Calculated properties

| Formula | Symmetry | Case | Theory | Result |
|---|---|---|---|---|
| Cu3Co11 | P-6m2, No. 187 | point defect Au(Co) (site 1 of 6), 3.03% Au | DFT (PBEsol) | lattice parameter along the a axis 2.476 Å; lattice parameter c 28.37 Å; average nearest-neighbor distance at the 12-coordinate dopant site 2.520 Å; change in cell volume per atom 1.811 % |
| Sc8C3O | R-3m | In substituting for Sc (next to 3 C), 1 in 16 | DFT (r2SCAN) | lattice parameter along the a axis 6.584 Å; lattice parameter c 16.16 Å; average nearest-neighbor distance at the 3-coordinate dopant site 2.454 Å; change in cell volume per atom -0.720 % |
| Zr4NbC5 | I4/mmm | W substituting for Zr (site 2 of 2), 25% W | DFT (r2SCAN) | lattice parameter along the a axis 3.250 Å; lattice parameter c 22.87 Å; average nearest-neighbor distance at the 6-coordinate dopant site 2.257 Å; change in cell volume per atom -4.663 % |
| Ge3Si2C | P3m1, No. 156 | point defect Al(Si) (site 1 of 2), 1 in 18 | DFT (r2SCAN) | lattice parameter along the a axis 3.713 Å; lattice parameter c 9.223 Å; average nearest-neighbor distance at the 4-coordinate dopant site 2.366 Å; change in cell volume per atom 0.294 % |
| ordered W0.5Mo1.5CuAl5 | Cmmm, No. 65 | - | DFT (r2SCAN) | lattice parameter along the a axis 7.512 Å; unit-cell parameter b 16.44 Å; lattice parameter c 3.755 Å |
| AgBaSb | P6_3/mmc, No. 194 | point defect Cd(Ag), 1 in 8 | DFT (r2SCAN) | lattice parameter along the a axis 4.876 Å; lattice parameter c 9.346 Å; average nearest-neighbor distance at the 3-coordinate dopant site 2.851 Å; change in cell volume per atom 0.765 % |
| Cu3Sn | P63/mmc | Ta substituting for Cu, 1 in 18 | DFT (r2SCAN) | lattice parameter along the a axis 5.571 Å; lattice parameter c 4.300 Å; average nearest-neighbor distance at the 12-coordinate dopant site 2.761 Å; change in cell volume per atom 2.987 % |
| Cu3Au-type PtMn3 | - | point defect Sn(Pt), 12.5% Sn | DFT (r2SCAN) | lattice parameter along the a axis 3.948 Å; average nearest-neighbor distance at the 12-coordinate dopant site 2.871 Å; change in cell volume per atom 1.086 % |
| LaAgSeTe | R-3m | - | hybrid DFT (HSE06) | lattice parameter along the a axis 4.809 Å; lattice parameter c 35.62 Å; mass per unit volume 6.332 g/cm³; nearest-neighbor distance averaged over all atoms 2.913 Å; shortest interatomic distance d_min 2.905 Å |
| Zr3VN4 | R-3m | Co substituting for V, 1 in 4 | DFT (PBEsol) | lattice parameter along the a axis 3.177 Å; lattice parameter c 30.22 Å; average nearest-neighbor distance at the 6-coordinate dopant site 2.182 Å; change in cell volume per atom 0.538 % |
| Mg3Y3RhAgCu | P3 | - | DFT (r2SCAN) | lattice parameter along the a axis 7.593 Å; lattice parameter c 3.938 Å |
| TiSi2 | P3_212, No. 153 | - | DFT (r2SCAN) | lattice parameter along the a axis 4.708 Å; lattice parameter c 6.556 Å |
| Mn2Ga5 | P4/mbm | Ti substituting for Mn, 1 in 12 | DFT (PBEsol) | lattice parameter along the a axis 8.694 Å; lattice parameter c 2.657 Å; average nearest-neighbor distance at the 12-coordinate dopant site 2.668 Å; change in cell volume per atom 1.331 % |
| Ta4VN5 | P-6m2 | - | DFT (r2SCAN) | lattice parameter along the a axis 2.907 Å; lattice parameter c 14.17 Å |
| Zn6SSe5 | R3, No. 146 | - | DFT (r2SCAN) | lattice parameter along the a axis 6.870 Å; lattice parameter c 19.55 Å |
| Ni2SrSi2N | I4/mmm, No. 139 | point defect Ba(Sr), 1 in 5 | DFT (r2SCAN) | lattice parameter along the a axis 3.860 Å; lattice parameter c 11.79 Å; average nearest-neighbor distance at the 4-coordinate dopant site 2.822 Å; change in cell volume per atom 1.445 % |
| BaCO3 | Imm2 | - | DFT (r2SCAN) | lattice parameter along the a axis 4.129 Å; unit-cell parameter b 7.193 Å; lattice parameter c 5.411 Å |
| Ga4YSr | I-4m2, No. 119 | - | DFT (r2SCAN) | lattice parameter along the a axis 4.268 Å; lattice parameter c 15.00 Å; mass per unit volume 5.536 g/cm³; nearest-neighbor distance averaged over all atoms 2.719 Å; shortest interatomic distance d_min 2.418 Å |
| Mg4CaGe3 | P4/mmm, No. 123 | - | DFT (r2SCAN) | lattice parameter along the a axis 4.462 Å; lattice parameter c 8.764 Å; mass per unit volume 3.380 g/cm³; nearest-neighbor distance averaged over all atoms 2.745 Å; average bond length from Ca to its 16 closest atoms 3.479 Å |
| In3PAsSb | Pm, No. 6 | point defect Cd(In) (site 1 of 6), 16.7% Cd | DFT (r2SCAN) | lattice parameter along the a axis 7.627 Å; unit-cell parameter b 4.328 Å; lattice parameter c 10.68 Å; average nearest-neighbor distance at the 4-coordinate dopant site 2.638 Å; change in cell volume per atom -0.918 % |
| In3MoZr4 | P4/mmm, No. 123 | point defect Ta(Zr) (13-fold site), 1 in 16 | DFT (r2SCAN) | lattice parameter along the a axis 3.360 Å; lattice parameter c 15.06 Å; average nearest-neighbor distance at the 13-coordinate dopant site 3.042 Å; change in cell volume per atom -0.741 % |
| Pd2SrGe2 | I4/mmm, No. 139 | point defect Ba(Sr), 1 in 5 | DFT (r2SCAN) | lattice parameter along the a axis 4.417 Å; lattice parameter c 10.39 Å; average nearest-neighbor distance at the 18-coordinate dopant site 3.474 Å; change in cell volume per atom 1.796 % |
| Pt2VTa5 | P-4m2, No. 115 | point defect Ni(Pt), 1 in 8 | DFT (r2SCAN) | lattice parameter along the a axis 5.124 Å; lattice parameter c 5.060 Å; average nearest-neighbor distance at the 12-coordinate dopant site 2.812 Å; change in cell volume per atom -0.760 % |
| L12 Rh3V | - | point defect Zr(V), 1 in 8 | DFT (r2SCAN) | lattice parameter along the a axis 3.799 Å; average nearest-neighbor distance at the 12-coordinate dopant site 2.754 Å; change in cell volume per atom 1.617 % |